Computed values

Compound; Space group; Case; Theory; DOS within ~0.4 eV of EF [states/eV per atom]
Au2Ag3; I4/mmm; Cd substituting for Ag (next to 8 Ag and 4 Au), 1 in 15; r2SCAN+SOC; 0.248
Pt3B2; R-3c; -; MS0; 0.149